{"formula": "half-Heusler LuNiBi", "xc": "r2SCAN", "E_form [eV atom⁻¹]": -0.69}
{"formula": "YCu3O3", "sg": "Im-3, no. 204", "xc": "r2SCANh", "E_form [eV atom⁻¹]": -1.66}
{"formula": "SrNiCo2O6", "sg": "Cmcm, no. 63", "xc": "r2SCAN+U", "E_form [eV atom⁻¹]": -1.58}
{"formula": "MgSnAsP", "sg": "I212121, no. 24", "xc": "HSEsol", "E_form [eV atom⁻¹]": -0.37}